Relaxed structures from a DFT study of a Si dangling bond (backed by two O and one Ge) near the interface of SiO2 on Ge(001)

They can include metastable forms and reference structures, such as a clean host or a free molecule. Learned potentials proposed many of the starting structures, and made any amorphous part.

A reaction's end (Ge96H6NO71Si30, net moment 1 μB), relaxed in r2SCAN:
204
Lattice="11.3532 0 0 0 11.3532 0 -0.0758 -0.4005 28.642" pbc="T T T"
O 7.794 7.983 0.133
O 11.167 5.83 0.376
O 5.639 11.156 0.389
Ge 9.838 10.123 0.744
Ge 10.2 4.412 0.909
Ge 6.681 6.77 0.851
Ge 6.653 1.095 1.067
Ge 1.945 1.847 1.097
Ge 3.606 3.68 1.052
Ge 4.467 10.029 1.098
Ge 1.089 6.788 1.196
Ge 8.341 5.479 2.154
Ge 11.163 8.577 2.239
Ge 0.014 2.77 2.306
Ge 8.397 11.287 2.32
Ge 5.423 2.726 2.372
Ge 5.546 8.314 2.399
Ge 2.816 11.311 2.385
Ge 2.667 5.442 2.451
Ge 9.75 7.014 3.605
Ge 9.857 1.358 3.686
Ge 6.978 4.113 3.682
Ge 7.046 9.759 3.745
Ge 1.31 9.87 3.699
Ge 4.095 6.938 3.783
Ge 4.187 1.278 3.9
Ge 1.28 4.112 3.917
Ge 11.266 -0.069 5.13
Ge 8.421 2.742 5.123
Ge 5.595 5.548 5.139
Ge 11.198 5.643 5.129
Ge 2.693 8.412 5.143
Ge 8.448 8.377 5.161
Ge 5.647 11.203 5.195
Ge 2.754 2.707 5.266
Ge 9.814 4.192 6.548
Ge 1.313 1.299 6.617
Ge 7.044 1.303 6.586
Ge 4.199 4.15 6.607
Ge 1.293 7 6.59
Ge 7.005 6.974 6.564
Ge 4.156 9.804 6.561
Ge 9.87 9.825 6.555
Ge 8.465 -0.109 7.98
Ge 5.627 2.732 8.002
Ge 11.262 2.78 7.957
Ge 2.766 5.589 7.977
Ge 8.423 5.581 7.999
Ge 5.589 8.395 7.962
Ge 11.274 8.435 8.015
Ge 2.757 11.234 7.991
Ge 4.189 1.3 9.399
Ge 9.876 1.342 9.369
Ge 1.354 4.159 9.398
Ge 7.035 4.155 9.427
Ge 4.193 6.991 9.401
Ge 9.848 6.999 9.424
Ge 1.347 9.844 9.434
Ge 7.014 9.818 9.372
Ge 5.614 -0.124 10.802
Ge 11.29 -0.034 10.806
Ge 2.779 2.725 10.814
Ge 8.474 2.726 10.801
Ge 5.617 5.582 10.817
Ge 11.303 5.582 10.818
Ge 2.804 8.431 10.8
Ge 8.423 8.437 10.823
Ge 7.059 1.285 12.193
Ge 4.221 4.131 12.217
Ge 9.906 4.114 12.224
Ge 1.395 7.024 12.196
Ge 9.831 9.923 12.192
Ge 1.363 1.328 12.275
Ge 7.009 7.01 12.252
Ge 4.202 9.83 12.257
Ge -0.035 8.54 13.498
Ge 5.671 2.683 13.6
Ge 8.465 5.546 13.568
Ge 2.82 5.575 13.592
Ge 2.77 -0.12 13.681
Ge 8.424 -0.072 13.71
Ge 11.31 2.731 13.722
Ge 5.589 8.415 13.708
Ge 9.947 7.029 14.801
Ge 4.214 1.311 15.042
Ge 7.098 4.093 15
Ge 1.363 4.255 15.068
Ge 4.156 6.989 15.114
Ge 1.367 9.799 15.112
Ge 6.997 9.823 15.141
Ge 9.866 1.316 15.173
Ge 0.403 6.224 16.193
Ge 3.08 3.052 16.29
Ge 5.507 5.332 16.327
Ge 8.733 8.509 16.254
Ge 8.816 3.107 16.441
Ge 2.254 7.895 16.362
Ge 5.559 -0.087 16.526
Ge 11.046 10.956 16.505
H 9.883 4.185 16.619
O 9.992 9.582 16.846
O 4.242 4.24 16.933
O 6.691 0.983 17.374
O 2.475 2.34 17.815
O 6.514 5.706 17.761
O 10.886 6.082 17.756
O 8.304 7.702 17.761
H 2.534 8.227 17.827
O 4.617 10.464 17.835
O 8.401 2.744 18.142
O 5.723 8.108 18.111
O -0.027 0.019 18.223
Si 6.972 7.11 18.425
Si 7.08 1.944 18.613
O 1.323 4.533 18.707
Si 5.191 9.4 18.917
O 5.89 2.964 18.97
Si 2.232 3.266 19.106
Si 0.186 5.588 19.14
O 8.981 10.587 19.33
Si 10.585 10.735 19.516
O 3.576 3.874 19.743
O 6.431 10.005 19.737
O 0.858 6.856 19.895
O 11.109 9.244 19.866
O 7.316 1.111 19.975
O 7.301 7.029 20.032
O 4.082 8.891 19.967
Si 5.112 3.724 20.136
O 10.436 4.876 20.07
Si 7.664 10.908 20.197
O 1.546 2.416 20.302
O 5.63 5.211 20.415
O 10.88 0.333 20.794
Si 0.534 8.182 20.756
Si 6.915 5.871 21.097
O 9.581 2.601 21.191
O 8.101 4.785 21.237
Si 9.603 4.215 21.27
Si 3.435 8.375 21.342
O 1.894 8.863 21.326
O 3.402 6.748 21.454
O 5.229 2.985 21.579
O 1.686 4.535 21.831
O 7.905 10.632 21.767
Si 10.474 1.433 21.892
Si 1.632 2.887 21.851
O 11.081 7.677 22.085
Si 2.699 5.666 22.443
O 0.396 2.158 22.574
O 6.513 6.388 22.596
O 4.232 9.024 22.597
O 2.936 2.397 22.653
O 10.339 4.584 22.68
Si 4.294 3.245 22.874
Si 8.21 0.05 23.149
O 9.687 0.685 23.097
O 3.895 4.804 23.131
O 7.184 1.272 23.399
O 1.799 6.558 23.463
Si 0.399 7.379 23.529
O 4.879 0.091 23.56
Si 4.385 9.95 23.913
O 5.083 2.675 24.145
Si 9.928 5.106 24.134
O 8.345 5.319 24.097
Si 7.066 6.28 24.115
Si 5.801 1.236 24.226
O 0.619 8.793 24.27
O 8.012 10.323 24.339
O 10.7 6.513 24.416
O 7.585 7.741 24.571
O 2.939 10.11 24.603
O 5.539 9.336 24.894
Si 7.14 9.201 25.096
O 6.112 5.659 25.286
Si 1.651 9.464 25.311
O 10.215 4.128 25.396
O 6.099 0.963 25.8
H 10.049 7.584 26.047
O 8.293 2.414 26.066
O 0.811 10.551 26.177
O 2.197 8.284 26.274
Si 9.19 3.661 26.57
Si 6.482 4.954 26.72
O 7.614 9.253 26.657
Si 6.87 2.014 26.764
O 6.011 3.407 26.825
H 9.035 6.487 26.754
O 8.14 4.921 26.867
N 9.613 7.33 26.937
H 10.346 6.978 27.565
Si 8.494 8.542 27.798
Si 0.779 10.843 27.781
O 9.929 3.281 27.937
O 5.865 5.792 27.949
Si 2.412 8.331 27.874
O 1.617 0.837 28.061
O 7.189 1.429 28.213
H 3.879 3.659 28.262
O 3.912 8.762 28.253
O 1.972 6.896 28.43
O 10.678 -0.371 28.472
O 1.424 9.498 28.47

A reaction's end (Ge96H6NO71Si30, net moment 1 μB), relaxed in r2SCAN:
204
Lattice="11.3532 0 0 0 11.3532 0 -0.0758 -0.4005 28.642" pbc="T T T"
O 7.789 8.198 0.116
O 0.116 5.597 0.347
O 5.667 11.194 0.414
Ge 9.766 10.302 0.61
Ge 10.306 4.37 0.887
Ge 6.876 6.888 0.857
H 10.013 7.739 0.983
Ge 6.682 1.134 1.071
Ge 2.007 1.852 1.107
Ge 3.643 3.703 1.073
Ge 4.501 10.041 1.068
Ge 1.175 6.763 1.181
Ge 11.003 8.452 2.038
Ge 8.463 5.499 2.152
Ge 8.425 -0.014 2.342
Ge 0.051 2.728 2.317
Ge 5.447 2.737 2.386
Ge 5.583 8.309 2.375
Ge 2.844 11.295 2.377
Ge 2.727 5.459 2.482
Ge 7.028 4.136 3.649
Ge 1.288 9.837 3.623
Ge 9.89 1.363 3.719
Ge 9.813 6.987 3.668
Ge 7.081 9.764 3.72
Ge 4.157 6.941 3.793
Ge 4.214 1.267 3.897
Ge 1.311 4.11 3.905
Ge 8.44 2.753 5.122
Ge 5.641 5.542 5.141
Ge 2.698 8.404 5.107
Ge 11.288 11.248 5.117
Ge 11.224 5.603 5.17
Ge 8.462 8.368 5.164
Ge 5.663 11.175 5.189
Ge 2.769 2.69 5.26
Ge 4.157 9.788 6.548
Ge 1.327 1.277 6.606
Ge 7.063 1.294 6.566
Ge 4.223 4.136 6.591
Ge 9.825 4.173 6.574
Ge 1.327 6.993 6.581
Ge 7.026 6.969 6.573
Ge 9.887 9.811 6.553
Ge 5.631 2.704 7.994
Ge 11.266 2.742 7.963
Ge 2.777 5.564 7.972
Ge 8.431 5.57 8.011
Ge 5.586 8.375 7.959
Ge 11.282 8.409 8.01
Ge 2.76 11.213 7.987
Ge 8.47 11.226 7.973
Ge 4.191 1.278 9.395
Ge 9.874 1.315 9.372
Ge 1.356 4.136 9.39
Ge 7.036 4.134 9.419
Ge 4.193 6.972 9.397
Ge 9.857 6.981 9.429
Ge 1.35 9.823 9.428
Ge 7.011 9.803 9.363
Ge 5.608 -0.147 10.802
Ge 11.28 -0.069 10.805
Ge 2.772 2.698 10.809
Ge 8.464 2.699 10.802
Ge 5.605 5.551 10.814
Ge 11.302 5.552 10.819
Ge 2.793 8.401 10.802
Ge 8.416 8.416 10.815
Ge 7.046 1.264 12.196
Ge 4.208 4.107 12.215
Ge 9.897 4.089 12.219
Ge 1.384 6.997 12.2
Ge 7 6.989 12.241
Ge 9.82 9.895 12.19
Ge 1.351 1.303 12.266
Ge 4.194 9.806 12.252
Ge 11.296 8.506 13.502
Ge 5.651 2.66 13.602
Ge 2.805 5.546 13.597
Ge 8.45 5.522 13.56
Ge 2.751 -0.152 13.674
Ge 8.41 -0.102 13.706
Ge 11.294 2.701 13.718
Ge 5.576 8.39 13.708
Ge 9.922 7.002 14.807
Ge 4.186 1.286 15.033
Ge 7.082 4.077 14.993
Ge 1.343 4.229 15.068
Ge 4.142 6.965 15.115
Ge 1.348 9.769 15.106
Ge 6.986 9.802 15.143
Ge 9.85 1.286 15.167
Ge 0.378 6.197 16.198
Ge 3.053 3.022 16.296
Ge 5.498 5.317 16.334
Ge 8.707 8.475 16.272
Ge 8.798 3.085 16.426
Ge 2.235 7.866 16.358
Ge 5.543 -0.095 16.512
Ge 11.028 10.925 16.499
H 9.877 4.154 16.583
O 9.98 9.546 16.836
O 4.226 4.216 16.896
O 6.641 1.018 17.344
O 2.454 2.34 17.829
O 6.492 5.689 17.773
O 10.852 6.07 17.75
O 8.278 7.682 17.783
H 2.518 8.203 17.819
O 4.602 10.446 17.805
O 8.37 2.747 18.122
O 5.698 8.085 18.112
O -0.026 0.003 18.202
Si 6.944 7.091 18.454
Si 7.038 1.965 18.597
O 1.256 4.512 18.713
Si 5.181 9.395 18.902
O 5.861 2.995 18.962
Si 2.216 3.284 19.115
Si 0.149 5.599 19.15
O 8.973 10.636 19.301
Si 10.577 10.751 19.51
O 3.558 3.955 19.681
O 6.44 10.004 19.684
O 7.269 1.123 19.949
O 0.841 6.878 19.864
O 11.071 9.253 19.866
O 4.069 8.919 19.954
Si 5.074 3.75 20.13
O 10.393 4.93 20.099
O 7.269 7.024 20.06
Si 7.65 10.928 20.171
O 1.595 2.424 20.335
O 5.607 5.22 20.45
Si 0.518 8.195 20.748
O 10.887 0.365 20.768
Si 6.887 5.875 21.149
O 9.574 2.622 21.156
Si 9.577 4.234 21.295
O 8.069 4.784 21.265
Si 3.418 8.414 21.334
O 1.876 8.895 21.291
O 3.392 6.787 21.444
O 5.139 2.974 21.552
O 7.884 10.66 21.737
O 1.683 4.569 21.829
Si 10.463 1.459 21.87
Si 1.624 2.921 21.881
O 11.085 7.682 22.078
Si 2.697 5.706 22.442
O 0.373 2.187 22.565
O 4.21 9.088 22.574
O 2.898 2.444 22.735
O 10.305 4.573 22.708
O 6.488 6.367 22.651
Si 4.272 3.279 22.888
Si 8.187 0.086 23.12
O 9.67 0.706 23.061
O 3.897 4.846 23.121
O 7.167 1.315 23.362
O 1.81 6.603 23.463
Si 0.398 7.406 23.533
O 4.854 0.15 23.564
Si 4.362 10.002 23.903
O 5.103 2.733 24.139
O 8.342 5.35 24.143
Si 5.801 1.281 24.22
Si 9.924 5.123 24.169
Si 7.072 6.32 24.173
O 0.614 8.834 24.245
O 7.982 10.375 24.308
O 10.717 6.517 24.4
O 7.565 7.812 24.519
O 2.917 10.143 24.592
O 5.513 9.383 24.872
Si 7.118 9.255 25.08
Si 1.629 9.497 25.305
O 10.232 4.136 25.416
O 6.153 5.741 25.398
O 6.105 1.014 25.794
H 9.822 7.662 25.823
O 8.305 2.441 26.07
O 0.829 10.615 26.171
O 2.176 8.319 26.271
Si 9.213 3.68 26.597
O 7.563 9.349 26.632
Si 6.88 2.058 26.763
O 6.02 3.449 26.848
Si 6.552 4.987 26.802
N 9.744 7.715 26.826
O 8.182 4.909 26.959
H 10.299 7.003 27.276
Si 8.564 8.581 27.648
Si 0.81 10.898 27.771
O 9.957 3.225 27.947
Si 2.415 8.385 27.863
O 1.709 0.858 28.07
O 5.957 5.766 28.097
O 7.2 1.461 28.216
O 3.917 8.866 28.198
H 3.922 3.677 28.286
O 10.732 -0.209 28.485
O 2.094 6.942 28.476
O 1.409 9.534 28.471

A reaction's end (Ge96H6NO71Si30, net moment 1 μB), relaxed in r2SCAN:
204
Lattice="11.3532 0 0 0 11.3532 0 -0.0758 -0.4005 28.642" pbc="T T T"
O 8.11 8.109 0.205
Ge 9.584 10.566 0.33
O 11.298 5.774 0.391
O 5.63 11.239 0.417
Ge 10.27 4.413 0.892
Ge 6.947 6.939 0.853
Ge 6.63 1.181 1.105
Ge 1.988 1.869 1.086
Ge 3.645 3.699 1.075
Ge 4.462 10.084 1.07
Ge 1.142 6.791 1.228
H 10.542 9.501 1.174
Ge 8.422 5.477 2.178
Ge 8.414 0.046 2.284
Ge 0.056 2.774 2.305
Ge 5.599 8.352 2.333
Ge 2.819 -0.032 2.392
Ge 5.417 2.761 2.429
Ge 11.248 8.435 2.435
Ge 2.726 5.461 2.451
Ge 9.904 1.375 3.693
Ge 7.017 4.131 3.693
Ge 9.796 6.934 3.713
Ge 7.107 9.789 3.683
Ge 4.172 6.959 3.753
Ge 1.366 9.865 3.752
Ge 4.199 1.27 3.919
Ge 1.328 4.122 3.909
Ge 8.456 2.744 5.134
Ge 5.63 5.561 5.147
Ge 11.286 11.274 5.146
Ge 11.224 5.571 5.2
Ge 2.765 8.408 5.155
Ge 8.457 8.375 5.157
Ge 5.682 11.177 5.182
Ge 2.765 2.697 5.281
Ge 1.326 1.289 6.634
Ge 7.068 1.293 6.571
Ge 4.219 4.149 6.601
Ge 9.836 4.149 6.608
Ge 1.332 6.995 6.579
Ge 7.027 6.979 6.578
Ge 4.206 9.792 6.585
Ge 9.882 9.814 6.558
Ge 5.633 2.709 7.995
Ge 11.27 2.732 8.004
Ge 2.771 5.567 7.986
Ge 8.434 5.57 8.012
Ge 5.611 8.376 7.992
Ge 11.288 8.413 8.01
Ge 2.772 11.214 7.995
Ge 8.468 11.224 7.986
Ge 4.195 1.283 9.403
Ge 9.876 1.302 9.395
Ge 1.359 4.138 9.414
Ge 7.04 4.134 9.423
Ge 4.196 6.972 9.407
Ge 9.862 6.983 9.432
Ge 1.356 9.823 9.433
Ge 7.025 9.802 9.392
Ge 5.608 -0.147 10.814
Ge 11.285 -0.08 10.821
Ge 2.776 2.695 10.825
Ge 8.463 2.696 10.81
Ge 5.606 5.545 10.82
Ge 11.3 5.556 10.831
Ge 2.796 8.401 10.809
Ge 8.43 8.411 10.835
Ge 7.049 1.259 12.206
Ge 4.213 4.103 12.225
Ge 9.895 4.087 12.228
Ge 1.387 7 12.209
Ge 7.001 6.981 12.246
Ge 9.83 9.89 12.211
Ge 1.353 1.296 12.281
Ge 4.189 9.806 12.263
Ge 11.308 8.508 13.52
Ge 5.655 2.656 13.608
Ge 2.804 5.54 13.599
Ge 8.447 5.515 13.572
Ge 2.75 -0.156 13.697
Ge 8.41 -0.109 13.717
Ge 11.289 2.695 13.725
Ge 5.572 8.38 13.707
Ge 9.931 6.995 14.804
Ge 4.198 1.284 15.043
Ge 7.077 4.069 15.007
Ge 1.345 4.217 15.068
Ge 4.133 6.96 15.116
Ge 1.344 9.772 15.141
Ge 6.985 9.782 15.143
Ge 9.841 1.288 15.179
Ge 0.379 6.182 16.195
Ge 3.052 3.012 16.302
Ge 5.481 5.307 16.332
Ge 8.714 8.462 16.267
Ge 8.786 3.079 16.449
Ge 2.229 7.855 16.37
Ge 5.553 -0.11 16.512
Ge 11.008 10.934 16.525
H 9.861 4.151 16.613
O 9.955 9.558 16.849
O 4.209 4.215 16.92
O 6.682 0.96 17.36
O 10.845 6.041 17.741
O 2.439 2.308 17.823
O 6.484 5.687 17.76
O 8.311 7.64 17.771
H 2.52 8.17 17.833
O 4.603 10.443 17.804
O 8.356 2.734 18.146
O 5.753 8.115 18.082
O 11.247 0.024 18.237
Si 6.962 7.082 18.435
Si 7.038 1.923 18.612
O 1.274 4.5 18.69
Si 5.17 9.382 18.895
O 5.827 2.925 18.952
Si 2.189 3.245 19.111
Si 0.142 5.558 19.135
O 8.921 10.562 19.375
Si 10.528 10.715 19.536
O 3.533 3.868 19.723
O 11.062 9.217 19.825
O 6.364 10 19.77
O 0.819 6.836 19.866
O 4.018 8.837 19.869
O 7.266 1.1 19.977
O 7.266 7 20.043
Si 5.066 3.702 20.123
O 10.394 4.852 20.065
Si 7.602 10.9 20.236
O 1.512 2.409 20.317
O 5.597 5.186 20.376
Si 0.494 8.166 20.726
O 10.848 0.294 20.821
Si 6.873 5.826 21.099
O 9.557 2.567 21.171
O 8.058 4.737 21.212
Si 9.564 4.182 21.268
Si 3.395 8.383 21.28
O 1.854 8.864 21.266
O 3.375 6.759 21.43
O 5.176 2.978 21.571
O 1.648 4.546 21.829
O 7.824 10.654 21.811
Si 10.441 1.413 21.904
Si 1.592 2.896 21.866
O 11.053 7.671 22.058
Si 2.667 5.686 22.43
O 4.216 9.116 22.465
O 0.361 2.147 22.579
O 6.451 6.29 22.601
O 2.896 2.415 22.671
O 10.291 4.548 22.674
Si 4.257 3.264 22.876
O 9.645 0.682 23.111
O 3.862 4.825 23.114
Si 8.155 0.077 23.191
O 7.151 1.318 23.437
O 1.786 6.603 23.44
Si 0.366 7.393 23.512
O 4.846 0.141 23.592
Si 4.337 9.979 23.829
Si 9.909 5.095 24.135
O 8.326 5.311 24.101
Si 7.068 6.297 24.107
O 5.051 2.724 24.154
O 0.554 8.82 24.236
Si 5.767 1.284 24.265
O 10.695 6.489 24.372
O 7.572 7.805 24.36
O 7.936 10.376 24.398
O 2.88 10.088 24.487
O 5.458 9.3 24.785
Si 7.052 9.177 25.026
Si 1.593 9.515 25.254
O 10.223 4.105 25.379
O 6.163 5.78 25.368
O 6.053 1.06 25.85
H 9.901 7.786 25.761
O 8.283 2.454 26.105
O 0.85 10.706 26.068
O 2.108 8.374 26.278
Si 9.215 3.694 26.587
O 7.356 9.109 26.612
Si 6.848 2.11 26.798
Si 6.578 5.053 26.781
N 9.77 7.789 26.758
O 6.02 3.525 26.864
O 8.207 4.947 26.923
H 10.303 7.056 27.204
Si 8.533 8.569 27.579
Si 0.747 -0.341 27.661
O 9.981 3.279 27.938
Si 2.297 8.486 27.874
O 1.687 0.924 28.035
O 6.028 5.898 28.054
O 10.615 -0.009 28.206
O 3.803 8.958 28.209
O 7.156 1.532 28.26
H 3.963 3.66 28.293
O 1.274 9.649 28.422
O 1.973 7.052 28.506

A reaction's end (Ge96H6NO71Si30, net moment 1 μB), relaxed in r2SCAN:
204
Lattice="11.3532 0 0 0 11.3532 0 -0.0758 -0.4005 28.642" pbc="T T T"
O 7.796 7.982 0.133
O 11.168 5.83 0.375
O 5.64 11.156 0.389
Ge 9.839 10.123 0.744
Ge 10.201 4.412 0.908
Ge 6.683 6.77 0.852
Ge 6.654 1.095 1.068
Ge 1.947 1.847 1.097
Ge 3.607 3.68 1.052
Ge 4.468 10.029 1.097
Ge 1.09 6.788 1.196
Ge 8.343 5.478 2.154
Ge 11.164 8.577 2.239
Ge 0.015 2.769 2.305
Ge 8.398 11.286 2.319
Ge 5.424 2.725 2.372
Ge 5.546 8.314 2.399
Ge 2.817 11.311 2.385
Ge 2.668 5.442 2.452
Ge 9.751 7.013 3.605
Ge 9.857 1.357 3.685
Ge 6.979 4.113 3.682
Ge 7.047 9.759 3.745
Ge 1.311 9.87 3.699
Ge 4.095 6.938 3.783
Ge 4.188 1.278 3.9
Ge 1.28 4.112 3.917
Ge 11.267 -0.07 5.13
Ge 8.421 2.741 5.123
Ge 5.596 5.548 5.139
Ge 11.199 5.642 5.129
Ge 2.694 8.412 5.143
Ge 8.449 8.377 5.161
Ge 5.648 11.203 5.195
Ge 2.754 2.706 5.266
Ge 9.815 4.192 6.548
Ge 1.313 1.299 6.617
Ge 7.045 1.303 6.586
Ge 4.199 4.149 6.607
Ge 1.293 7 6.59
Ge 7.006 6.974 6.564
Ge 4.156 9.804 6.561
Ge 9.871 9.824 6.555
Ge 8.466 -0.109 7.98
Ge 5.628 2.732 8.002
Ge 11.262 2.779 7.957
Ge 2.767 5.589 7.977
Ge 8.423 5.581 7.999
Ge 5.59 8.395 7.962
Ge 11.274 8.435 8.015
Ge 2.757 11.234 7.991
Ge 4.189 1.3 9.399
Ge 9.876 1.341 9.369
Ge 1.354 4.159 9.398
Ge 7.036 4.154 9.426
Ge 4.193 6.991 9.401
Ge 9.848 6.999 9.424
Ge 1.347 9.844 9.435
Ge 7.014 9.818 9.372
Ge 5.614 -0.124 10.802
Ge 11.29 -0.034 10.806
Ge 2.779 2.725 10.814
Ge 8.474 2.726 10.801
Ge 5.617 5.582 10.817
Ge 11.303 5.582 10.818
Ge 2.804 8.431 10.8
Ge 8.424 8.437 10.823
Ge 7.06 1.285 12.193
Ge 4.221 4.131 12.217
Ge 9.906 4.114 12.224
Ge 1.395 7.024 12.196
Ge 9.831 9.923 12.192
Ge 1.363 1.328 12.276
Ge 7.009 7.01 12.252
Ge 4.202 9.83 12.257
Ge -0.035 8.54 13.499
Ge 5.671 2.683 13.599
Ge 8.465 5.547 13.568
Ge 2.82 5.575 13.592
Ge 2.77 -0.119 13.681
Ge 8.424 -0.072 13.71
Ge 11.31 2.731 13.722
Ge 5.589 8.415 13.707
Ge 9.947 7.029 14.802
Ge 4.214 1.311 15.042
Ge 7.098 4.094 15
Ge 1.363 4.256 15.068
Ge 4.155 6.989 15.114
Ge 1.366 9.8 15.112
Ge 6.997 9.823 15.141
Ge 9.865 1.317 15.173
Ge 0.404 6.226 16.193
Ge 3.08 3.052 16.291
Ge 5.506 5.333 16.327
Ge 8.732 8.509 16.254
Ge 8.815 3.109 16.442
Ge 2.254 7.897 16.361
Ge 5.56 -0.087 16.526
Ge 11.045 10.957 16.505
H 9.883 4.187 16.617
O 9.991 9.582 16.846
O 4.242 4.24 16.933
O 6.694 0.982 17.373
O 2.475 2.339 17.815
O 6.514 5.707 17.76
O 10.887 6.083 17.755
O 8.303 7.703 17.762
H 2.535 8.23 17.825
O 4.617 10.465 17.834
O 8.398 2.748 18.143
O 5.722 8.108 18.112
O -0.03 0.02 18.223
Si 6.971 7.11 18.425
Si 7.08 1.944 18.613
O 1.322 4.533 18.707
Si 5.19 9.401 18.917
O 5.886 2.96 18.97
Si 2.23 3.266 19.106
Si 0.185 5.588 19.139
O 8.98 10.584 19.332
Si 10.584 10.734 19.516
O 3.574 3.873 19.744
O 6.429 10.006 19.738
O 0.858 6.856 19.896
O 11.111 9.244 19.864
O 7.318 1.111 19.975
O 7.3 7.028 20.032
O 4.08 8.892 19.966
Si 5.11 3.722 20.136
O 10.434 4.877 20.069
Si 7.664 10.907 20.197
O 1.545 2.415 20.302
O 5.63 5.208 20.414
O 10.878 0.332 20.795
Si 0.534 8.182 20.756
Si 6.914 5.869 21.097
O 9.581 2.601 21.19
O 8.101 4.785 21.237
Si 9.602 4.215 21.269
Si 3.434 8.375 21.342
O 1.893 8.862 21.328
O 3.402 6.748 21.454
O 5.227 2.984 21.579
O 1.685 4.535 21.83
O 7.902 10.632 21.768
Si 10.473 1.433 21.892
Si 1.631 2.887 21.851
O 11.08 7.678 22.085
Si 2.698 5.666 22.442
O 0.395 2.157 22.574
O 6.511 6.385 22.596
O 4.233 9.024 22.597
O 2.935 2.397 22.653
O 10.338 4.583 22.679
Si 4.292 3.245 22.875
O 9.686 0.686 23.097
O 3.893 4.804 23.131
Si 8.208 0.051 23.15
O 7.182 1.273 23.399
O 1.797 6.559 23.462
Si 0.398 7.38 23.528
O 4.878 0.091 23.561
Si 4.384 9.95 23.913
O 5.082 2.675 24.146
Si 9.928 5.106 24.133
O 8.345 5.319 24.097
Si 7.066 6.28 24.115
Si 5.8 1.236 24.227
O 0.618 8.793 24.271
O 8.01 10.324 24.34
O 10.699 6.512 24.415
O 7.584 7.741 24.569
O 2.938 10.109 24.602
O 5.538 9.336 24.895
Si 7.14 9.2 25.096
O 6.112 5.66 25.287
Si 1.65 9.463 25.312
O 10.215 4.128 25.395
O 6.099 0.964 25.801
H 10.049 7.583 26.046
O 8.292 2.414 26.066
O 0.811 10.551 26.177
O 2.197 8.284 26.274
Si 9.191 3.661 26.57
Si 6.483 4.954 26.721
O 7.614 9.251 26.657
Si 6.87 2.014 26.765
O 6.011 3.408 26.825
H 9.035 6.487 26.755
O 8.141 4.921 26.867
N 9.613 7.33 26.936
H 10.347 6.978 27.565
Si 8.495 8.542 27.798
Si 0.781 10.842 27.782
O 9.93 3.281 27.936
O 5.867 5.792 27.95
Si 2.413 8.331 27.874
O 1.62 0.836 28.061
O 7.19 1.429 28.214
H 3.88 3.66 28.262
O 3.913 8.762 28.252
O 1.975 6.895 28.431
O 10.681 -0.371 28.474
O 1.425 9.498 28.471
